Task: estimate the r2SCAN+rVV10 result for the NbFeSb(110)/ZnSe(110) interface.
Answer: interfacial work of separation 1.92 J/m², shortest nearest-neighbour distance across the interface 2.41 Å and interface dipole potential step ΔV 0.34 eV

Task: estimate the r2SCAN+rVV10 result for CdTe(110)/CdZnTe₂(100) [zincblende (110)], fit 3 (remark: this method missed its lab check).
Answer: valence band offset of the film with respect to the substrate -0.17 eV and conduction band offset of the film with respect to the substrate -0.36 eV

Task: estimate the r2SCAN+rVV10 result for the Re(0001)/YScO₃(110) interface.
Answer: shortest nearest-neighbour distance across the interface 1.97 Å and interface dipole potential step ΔV 2.64 eV

Task: estimate the r2SCAN+rVV10 with HSE06 band edges result for CuAlS₂(101)/ferroelectric orthorhombic HfO₂(210).
Answer: valence band offset of the film with respect to the substrate 3.11 eV and conduction band offset of the film with respect to the substrate 0.20 eV

Q: What does r2SCAN+rVV10 give for the TiSi₂(001) (Fddd)/MnPd(110) interface?
A: The interfacial work of separation is 3.13 J/m², the shortest nearest-neighbour distance across the interface is 2.36 Å and the contact potential is -0.46 eV.

Q: What does r2SCAN with HSE06 band edges give for LuSi/Si(100), with interfacial Al (remark: this method failed its lab check)?
A: The Schottky barrier to the conduction band is 0.30 eV and the Schottky barrier to the valence band is 0.82 eV.

Task: estimate the r2SCAN+rVV10 with HSE06 band edges result for Al(001)/Li-terminated LiAlO₂(101).
Answer: Schottky barrier to the conduction band 2.68 eV

Task: estimate the r2SCAN+rVV10 result for RuAl(110)/NbC(001).
Answer: interfacial work of separation 2.99 J/m², adhesion energy Wad (capped at twice the metal's surface energy) 2.99 J/m², angle of contact 84 ° and interface spacing 1.62 Å

Task: estimate the r2SCAN+rVV10 result for the WS₂(0001)/AlP(110) interface.
Answer: interfacial work of separation 0.26 J/m², shortest nearest-neighbour distance across the interface 3.41 Å and interface dipole potential step ΔV -0.03 eV

Task: estimate the HSE06 with spin–orbit coupling result for the interface of ZnTe with Hg₀.₁₈₇₅Zn₀.₁₂₅Cd₀.₆₈₇₅Se on ZnTe(001).
Answer: conduction band offset of the second layer with respect to the first layer -1.520 eV, valence band offset of the first layer with respect to the second layer 0.621 eV, calculated Eg(first layer) 1.989 eV and calculated Eg(second layer) 1.090 eV

Task: estimate the r2SCAN+rVV10 result for I-42d MgGeP2(110) on Pnnm PtO2(010).
Answer: interfacial work of separation 3.14 J/m², shortest nearest-neighbour distance across the interface 1.60 Å and interface dipole potential step ΔV -2.14 eV

Q: What does r2SCAN meta-GGA give for Mo3Zr on amorphous Al2O3 (remark: a learned potential made the glass; this method failed a lab check: effective work function on HfO₂)?
A: The EWF is 3.693 eV.